La2Ru2GeSi [P4mm], Pb substituting for Si, 1 in 4; vdW-DF2; N(E) within ~0.4 eV of EF 0.720 states/eV per atom
NbV₂C (010) surface [Cmcm, No. 63], slab thickness = 13.2 Å; HSE06; E_vac − EF 3.88 eV